Simulation summary

1. surface step RuCl₂(CO)₃* + Si* → RuCl(CO)₃* + SiCl* on an Ru(0001) slab carrying 12.6 preadsorbed Si atoms per nm², 1.59 nm² surface supercell: rev-vdW-DF2 (remark: this method missed its lab check on clean surfaces' barriers; the layer has a lower arrangement that the search missed; the barrier may be far too high, as the path may not begin at the reactant's lowest pose; the search may have missed a lower arrangement of the layer; the clean surface's cell may differ in width; the clean surface's value is doubtful) energy of the transition state less that on the clean surface, both relative to the gas 2.43 eV
2. reaction Rh(acac)(cod)* → Rh(cyclo[CH2CH2CHCHCH2CHCHCH])(acac)* + H* on Rh(111) precovered with 4.5 C2H5 per nm², 1.57 nm² cell, acac: acetylacetonate, cod: 1,5-cyclooctadiene: optB88-vdW//rev-vdW-DF2 (remark: the same calculation in rev-vdW-DF2 missed its lab check on clean surfaces' barriers; it binds differently on the clean surface) energy of the transition state less that on the clean surface, both relative to the gas 1.74 eV
3. dissociation of adsorbed N₂H₄ into NH₂NH* and H* on Ir(211) bearing 1.6 hexafluoroacetylacetonate per nm², 1.82 nm² cell, hfac: hexafluoroacetylacetonate: RPBE//rev-vdW-DF2 (remark: the clean surface's cell may differ in width) energy of the transition state less that on the clean surface, both relative to the gas -0.42 eV
4. loss of one H atom from adsorbed H₂O₂ to the Mo(110) surface, leaving OOH* and H*, at a chlorine precoverage of 8.9 atoms per nm², 1.12 nm² surface supercell: optB88-vdW//rev-vdW-DF2 (remark: the same calculation in rev-vdW-DF2 missed its lab check on clean surfaces' barriers; only an estimate, as no saddle converged; a reactant or product has no intact minimum; the clean surface's value is doubtful) energy of the transition state less that on the clean surface, both relative to the gas 1.65 eV
5. reaction Ni(Me-amd)2* → Ni(Me-amd)* + Me-amd* on Al/Ni-terminated NiAl(110) precovered with 7.3 CH3 per nm², 1.64 nm² cell, Me-amd: N,N'-dimethylacetamidinate: optB88-vdW//rev-vdW-DF2 (remark: the same calculation in rev-vdW-DF2 missed its lab check on clean surfaces' barriers; it binds differently on the clean surface) energy of the transition state less that on the clean surface, both relative to the gas 2.22 eV
6. reaction Ti(CH3)2Cp2* → Ti(cyclo[CCHCHCHCH])(CH3)2(Cp)* + H* on Si-terminated C54-TiSi2(111) precovered with 5.5 I per nm², 1.82 nm² surface supercell: rev-vdW-DF2 (remark: this method missed its lab check on clean surfaces' barriers; the surface itself rearranges; the layer rearranges into a higher form than its reference, and a lower one may exist; the clean surface was searched harder than the layer) energy of the transition state less that on the clean surface, both relative to the gas 0.52 eV
7. the reaction SiHCl3* → SiCl3* + H* on Ni/Si-terminated NiSi(111) precovered with 1.9 (Cp) per nm², 1.54 nm² cell: optB88-vdW//rev-vdW-DF2 (remark: the same calculation in rev-vdW-DF2 missed its lab check on clean surfaces' barriers; the saddle is mainly another motion than the bond's breaking; the clean surface's cell may differ in width) energy of the transition state less that on the clean surface, both relative to the gas -0.26 eV
8. splitting of adsorbed Si₂Cl₆ into adsorbed SiCl₂SiCl₃ and one chlorine adatom on Si-terminated NbSi₂(10-12) with silicon predeposited at an areal density of 13.7 atoms/nm², 1.53 nm² surface supercell: r2SCAN+rVV10//rev-vdW-DF2 (remark: the same calculation in rev-vdW-DF2 missed its lab check on clean surfaces' barriers; the layer has a lower arrangement that the search missed; it binds differently on the clean surface) energy of the transition state less that on the clean surface, both relative to the gas -0.16 eV
9. elementary step SiH₂I₂* → SiH₂I* + I* on the Co/Si-terminated CoSi(100) surface precovered by 3.2 Me-amd nm⁻², 1.56 nm² cell, Me-amd: N,N'-dimethylacetamidinate: RPBE//rev-vdW-DF2 (remark: the layer has a lower arrangement that the search missed; the saddle has no imaginary mode on a rigid slab; the saddle is mainly another motion than the bond's breaking; it binds differently on the clean surface; the clean surface's cell may differ in width) energy of the transition state less that on the clean surface, both relative to the gas 2.93 eV